An O atom (bonded to 3 In; 3.71 Å from the defect) at interstitial H (charge +1; as a hydroxyl; nearest metals Zn at 2.4 Å, Ga at 2.5 Å, In at 2.6 Å, In at 2.8 Å and In at 2.9 Å) in amorphous multicomponent oxide with In, Ga and Zn cations in a mole ratio of 4:1:1 was studied in HSE06 on r2SCAN geometries (remark: such values missed their lab check; a learned potential made the glass), where its ¹⁷O quadrupolar coupling constant C_Q equals 5.47 MHz.